Simulation summary

Ru5NiSi6 in C2/m, +2% uniaxial strain along [010] by vdW-DF-cx → computed energy gap 0.0 eV